First-principles data

With binary-encounter-Bethe (BEB) theory on Hartree-Fock orbitals with an ωB97M-V threshold, we obtain for gaseous Co(MeCp)(C4H6) (name: (butadiene)(methylcyclopentadienyl)cobalt) (remark: not checked against measurements; its ionization threshold is unsure) a Maxwellian EII rate coefficient at kT_e = 2 eV of 1.2e-15 m³/s, a Maxwellian EII rate coefficient at kT_e = 3 eV of 6.9e-15 m³/s, a Maxwellian EII rate coefficient at kT_e = 5 eV of 3.6e-14 m³/s and a Maxwellian EII rate coefficient at kT_e = 10 eV of 1.7e-13 m³/s.
Calculations on gaseous NbCl4(OtBu) (name: (tert-butoxo)tetrachloroniobium) with binary-encounter-Bethe (BEB) theory on G0W0 levels//ωB97X-D3(BJ) (remark: not checked against measurements) yield a Maxwellian EII rate coefficient at kT_e = 2 eV of 5.6e-16 m³/s, a Maxwellian EII rate coefficient at kT_e = 3 eV of 5.4e-15 m³/s, a Maxwellian EII rate coefficient at kT_e = 5 eV of 3.9e-14 m³/s and a Maxwellian EII rate coefficient at kT_e = 10 eV of 2.1e-13 m³/s.
Calculations on gaseous SnCl2(NCMe) (name: (acetonitrile)dichlorotin) with binary-encounter-Bethe (BEB) theory on G0W0 levels//ωB97X-D3(BJ) (remark: not checked against measurements) yield a Maxwellian EII rate coefficient at kT_e = 2 eV of 5.1e-16 m³/s, a Maxwellian EII rate coefficient at kT_e = 3 eV of 4.2e-15 m³/s, a Maxwellian EII rate coefficient at kT_e = 5 eV of 2.7e-14 m³/s and a Maxwellian EII rate coefficient at kT_e = 10 eV of 1.3e-13 m³/s.
Calculations on gaseous InF2(NH2) (name: amidodifluoroindium) with binary-encounter-Bethe (BEB) theory on G0W0 levels//ωB97X-D3(BJ) (remark: not checked against measurements) yield a Maxwellian EII rate coefficient at kT_e = 2 eV of 9e-17 m³/s, a Maxwellian EII rate coefficient at kT_e = 3 eV of 9.5e-16 m³/s, a Maxwellian EII rate coefficient at kT_e = 5 eV of 7.6e-15 m³/s and a Maxwellian EII rate coefficient at kT_e = 10 eV of 4.7e-14 m³/s.
Calculations on gaseous Ru(CO)4(N2) (name: tetracarbonyl(dinitrogen)ruthenium) with binary-encounter-Bethe (BEB) theory on G0W0 levels//ωB97X-D3(BJ) (remark: not checked against measurements) yield a Maxwellian EII rate coefficient at kT_e = 2 eV of 6.9e-16 m³/s, a Maxwellian EII rate coefficient at kT_e = 3 eV of 4.4e-15 m³/s, a Maxwellian EII rate coefficient at kT_e = 5 eV of 2.5e-14 m³/s and a Maxwellian EII rate coefficient at kT_e = 10 eV of 1.3e-13 m³/s.
With binary-encounter-Bethe (BEB) theory on G0W0 levels//ωB97X-D3(BJ), we obtain for gaseous AlCl(NMe2) (name: chloro(dimethylamido)aluminium) (remark: not checked against measurements) a Maxwellian EII rate coefficient at kT_e = 2 eV of 5.9e-16 m³/s, a Maxwellian EII rate coefficient at kT_e = 3 eV of 4.1e-15 m³/s, a Maxwellian EII rate coefficient at kT_e = 5 eV of 2.4e-14 m³/s and a Maxwellian EII rate coefficient at kT_e = 10 eV of 1.1e-13 m³/s.
Calculations on gaseous Ga(NCO) (name: (isocyanato)gallium) with binary-encounter-Bethe (BEB) theory on G0W0 levels//ωB97X-D3(BJ) (remark: not checked against measurements) yield a Maxwellian EII rate coefficient at kT_e = 2 eV of 2.1e-16 m³/s, a Maxwellian EII rate coefficient at kT_e = 3 eV of 1.7e-15 m³/s, a Maxwellian EII rate coefficient at kT_e = 5 eV of 1.1e-14 m³/s and a Maxwellian EII rate coefficient at kT_e = 10 eV of 5.4e-14 m³/s.